We ran r2SCAN on H-type La2Si2O7 (space group P-1) and found that its calculated band-gap energy is 5.37 eV.

We ran LDA on Co5Ge (space group P-3m1, no. 164) and found that its net magnetic moment μ is 1.14 μB per atom.

We ran r2SCAN on Cd5Hg2S7 (space group R3m) and found that its ΔHf is -0.62 eV atom⁻¹.

We ran PBEsol+DMFT on D03-ordered AlFe3 (+2% biaxial strain in (111), no Poisson relaxation) and found that its maximum PM-phase persistent d-shell moment is 2.262 μ_B and its maximum instantaneous local moment of a d shell is 2.574 μ_B.

When Bi2CoSr3O9 (space group P-3m1, no. 164) is calculated with HSE06 (remark: doubtful), the mean atomic volume is 13.9 Å³/atom.

When Ag3NiPt2 (space group C2/m, no. 12) is calculated with r2SCAN, the compression modulus is 170 GPa.

When BiSeCl (space group P21/m, no. 11) is calculated with r²SCAN+rVV10, the mean atomic volume is 29.9 Å³/atom.

When Ba3Sr3Cr5O15 (space group P1) is calculated with r2SCAN, the maximum atom-resolved spin moment is 2.770 μ_B.